{"compound": "rocksaline MgMoN₂", "system": "substitutional vanadium on the magnesium site, substituted fraction x = 1/8", "method": "HISS", "theoretical widest band gap in the vicinity of the Fermi level [eV]": 1.285, "theoretical HOMO-LUMO gap [eV]": 1.285, "total spin moment ms of the cell [μB]": 3, "maximum local spin moment [μB]": 2.348}